DFT results

formula, space group, functional, calculated band-gap energy [eV]
ZrSn2S3Se3, R3, DFT-HSE06, 1.10